As1 Ca1 I1 Mg1 (Pmm2, orthorhombic)
functional: AM05
remark: doubtful
hole effective mass m_h* harmonically averaged over directions: 1.965 m0

Sn3SiO8 (C2)
functional: DFT (LDA)
hole effective mass m_h* harmonically averaged over directions: 2.185 m0

Al2 S1 Se1 (R3m, rhombohedral), at 3 GPa
functional: PBE+D3(BJ)
hole effective mass m_h* harmonically averaged over directions: 0.421 m0

Ga3 In3 S2 Se4 (Cm, monoclinic), -3% uniaxial strain along [100]
functional: r2SCAN+D3(BJ)
hole effective mass m_h* harmonically averaged over directions: 0.279 m0
energy relative to the unstrained structure: 2.370 meV atom⁻¹
stress along the uniaxial loading direction (positive for tension): -0.948 GPa

Ag1 Al3 Na2 O6 (C2/c, monoclinic)
functional: r2SCAN+D3(BJ)
hole effective mass m_h* harmonically averaged over directions: 1.719 m0
E_rel (reference: C2/m ordering, 67% unlike pairs): -8.062 meV atom⁻¹

Nb1 O6 Rb2 Ta1 (Pmm2, orthorhombic), at 5 GPa
functional: DFT-PBEsol
remark: doubtful
hole effective mass m_h* harmonically averaged over directions: 1.408 m0

Cd1 Pb1 Se2 (P3m1, trigonal)
functional: GLLB-SC
remark: doubtful
hole effective mass m_h* harmonically averaged over directions: 0.637 m0

Bi2Te3 (R-3m), -0.75% biaxial strain in the (0001) plane
functional: WC
remark: doubtful: the gap is so narrow that the bands may be inverted
hole effective mass m_h* harmonically averaged over directions: 0.057 m0
experimental value: unstrained Bi2Te3 (R-3m): hole mass 0.21 m_e (300 K)

Li5AgCl6 (C2/m)
functional: DFT (LDA)
hole effective mass m_h* harmonically averaged over directions: 1.614 m0

Mo3 O12 W1 (Pm, monoclinic), +3% biaxial strain in the (001) plane
functional: DFT-PBE
hole effective mass m_h* harmonically averaged over directions: 1.981 m0

Si3GeO8 (R-3), +3% biaxial strain in the (0001) plane
functional: DFT-r2SCAN
hole effective mass m_h* harmonically averaged over directions: 1.504 m0

Br1 P1 Ti1 (P3m1, trigonal)
functional: LDA (VWN)
hole effective mass m_h* harmonically averaged over directions: 1.644 m0